amorphous InGaZnO4, In atom (bonded to 4 O at 2.03 to 2.11 Å), defect-free, quenched sample 4 by LAK on r2SCAN geometries (remark: such values missed their lab check, which had only other elements; a learned potential made the glass) → quadrupole coupling C_Q of ¹¹⁵In 218 MHz
amorphous In-Ga-Zn-O (In:Ga:Zn = 2:1:1), In atom (bonded to 5 O at 2.04 to 2.42 Å), defect-free, melt-quenched sample 6 by HSE06 on r2SCAN geometries (remark: such values missed their lab check, which had only other elements; a learned potential made the glass) → quadrupole coupling C_Q of ¹¹⁵In 254 MHz
amorphous In-Ga-Zn-O (In:Ga:Zn = 1:2:1), In atom (bonded to 6 O; to 5 O without the defect; 2.62 Å from the defect) at interstitial H (charge +1; as a hydroxyl; nearest metals Ga at 2.5 Å, Ga at 2.5 Å, In at 2.6 Å, Ga at 2.9 Å and Ga at 3.3 Å) by HSE06 on r2SCAN geometries (remark: such values missed their lab check, which had only other elements; a learned potential made the glass) → quadrupole coupling C_Q of ¹¹⁵In -183 MHz